According to r2SCAN+rVV10, HBr on the clean Ti-terminated TiN(111) surface (adsorbed as the whole molecule, 1.08 per square nanometre) (remark: the slab's magnetism is unchecked; the slab's magnetism is probably much exaggerated; at best metastable, as a reacted form is lower in r2SCAN+rVV10) has a shortest bond from adsorbate Br to surface Ti of 2.68 Å and a largest change in Br-H bond length on adsorption of 0.050 Å.
At the rev-vdW-DF2 level, the SiHBr3 adsorbate on a Si/Ti-terminated (131) slab of C54-type TiSi2 (bulk axes a < b < c) (remark: some starts fell apart, so it may be short-lived) shows a shortest bond from adsorbate Br to surface Ti of 2.71 Å, a longest Br-Si bond length within the adsorbate of 2.31 Å and a Si-H bond length within the adsorbate of 1.50 Å.